Computed values

ClHPb in P6₃/mmc, #194 was studied in vdW-DF-C09, where its DOS within ~0.4 eV of E_F equals 0.094 states/eV per atom.
Within DFT (r2SCAN), a neutral Zr vacancy in cubic Laves phase Zn₂Zr (cell size N_atoms = 24) is found to have a DOS within ~0.4 eV of E_F of 0.737 states/eV per atom.
CGePbSi in P3m1, #156 was studied in DFT (PBE), where its DOS within ~0.4 eV of E_F equals 0.166 states/eV per atom.
Within DFT (PBE), Pt3NiAl6 in P3m1 is found to have a DOS within ~0.4 eV of E_F of 0.214 states/eV per atom.
Substitutional S on the P site (9-fold site) in CuPPd in P6̄2m, #189 (x_S = 16.7%) was studied in DFT (PBE), where its DOS within ~0.4 eV of E_F equals 0.420 states/eV per atom.
Within DFT (PBEsol), Cu substituting for Co (site 1 of 2) in IrCo2NiSi4 in Pm (1 in 8) is found to have a DOS within ~0.4 eV of E_F of 0.324 states/eV per atom.
Within DFT (PBEsol), substitutional Sb on the Bi site in Ba₄Bi₃ in I4̄3d, #220 (on 1 of 12 sublattice sites) (remark: doubtful) is found to have a DOS within ~0.4 eV of E_F of 0.610 states/eV per atom.
Within DFT (PBE), FePdPb4 in I422 is found to have a DOS within ~0.4 eV of E_F of 0.751 states/eV per atom, a DOS spin polarization near E_F of -39.97 % and a maximum site-projected spin moment of 2.559 μB.
A neutral Mg vacancy in AgMgY in P31m, #157 (cell size N_atoms = 27) was studied in r²SCAN+D3(BJ)-ATM, where its DOS within ~0.4 eV of E_F equals 0.808 states/eV per atom.
Substitutional As on the C site (next to 3 Si and 1 Ta) in C₂SiTa in P3m1, #156 (x_As = 25%) was studied in MS2, where its DOS within ~0.4 eV of E_F equals 0.303 states/eV per atom.
Within DFT (PBE), N₄Nb₃Ru in P3m1, #156 (-0.75% biaxial strain in the (0001) plane) is found to have a DOS within ~0.4 eV of E_F of 0.478 states/eV per atom.
Within WC, substitutional O on the N site in B1 indium nitride (x_O = 25%) is found to have a DOS within ~0.4 eV of E_F of 0.151 states/eV per atom.